First-principles data

compound & symmetry & functional & zz component of the N electric-field-gradient tensor in its principal axis system [×10²¹ V/m²] & η of the EFG at N & abs(C_Q) for N [MHz] & highest nuclear quadrupole resonance frequency of nitrogen [MHz] & zz component of the Cu electric-field-gradient tensor in its principal axis system [×10²¹ V/m²] & η of the EFG at Cu \\
\hline
C₇H₇Cl₂CuNO & P1̄, #2 & r2SCAN+rVV10 & -5.63 & 0.11 & 2.78 & 2.16 & -10.5 & 0.27 \\